First-principles data

Task: estimate the r2SCAN meta-GGA result for the (100) surface plane of monoclinic CrP₂ (C2/m, No. 12) (14.1-Å-thick slab).
Answer: density of states within about 0.2 eV of the Fermi level 0.354 states/eV per atom